Computed values

Compound & Symmetry & Method & Result \\
\hline
Zn2Sn3O8 & P63mc & r²SCAN & compression modulus 141 GPa \\
cadmium cyanamide & R$\bar{3}$m & the study of doping limits (r2SCAN+rVV10, against HSE06's band edges) & E$_{C}$ − E$_{F}$ at the n-type doping limit 0.96 eV; p-type doping limit above the VBM 0.35 eV; higher of the two doping limits, each measured into the gap from its band edge 0.96 eV \\